Computed values

According to r²SCAN, NbMoAl10 in R-3 (uniaxial strain ∥ [0001]: -1%) has a density of states N(E) averaged over approximately EF ± 0.4 eV of 0.197 states/eV per atom.

According to GGA-PBEsol, AlBNAs in R3m has a formation enthalpy of -0.61 eV/atom.

According to rSCAN, GaIn2BN4 in Cm (at 6 GPa) has an electron effective mass m* of 0.14 mₑ.

According to GGA-PBE, Au5Cu3Sn8 in P-3m1 has a computed electronic band gap of 0.00 eV.